Computed values

[PBEsol+SOC] Sn4Ge3PbSi2 [R3m] (remark: doubtful: it includes the strain energy of another functional's geometry): energy of mixing from Sn4Ge3Si3 and Sn4Ge3Pb3 in the R3m structure = 39.10 meV/atom